DFT results

tin disulfide (SnS₂), free-standing 2D crystal, under an in-plane biaxial strain of +1.5%
functional: HSE06@PBE
EA: 4.97 eV

W₂Se₃S, free-standing 2D crystal
functional: PBEsol
remark: doubtful
EA: 3.55 eV

In₂SeS, free-standing 2D crystal
functional: r2SCAN
remark: doubtful
EA: 4.38 eV

SnSSe, free-standing 2D crystal
functional: r2SCAN
remark: doubtful
EA: 5.73 eV

BiSbSeTe2, sheet
functional: r2SCAN+D3(BJ)
remark: doubtful
EA: 4.43 eV

tungsten diselenide (WSe₂), free-standing 2D crystal
functional: PBEsol
EA: 3.47 eV

germanium selenide (GeSe), free-standing 2D crystal, uniaxial strain of +2.25% parallel to the shortest primitive vector, no Poisson relaxation
functional: r2SCAN
EA: 3.46 eV

cadmium tin bromide CdSnBr₆, free-standing 2D crystal, cell parameters taken from ZnSnBr₆
functional: LDA+U
EA: 5.10 eV